Mg2CdZnO4 in R-3m, at 15 GPa / r²SCAN / relative volume variation: -7.324 %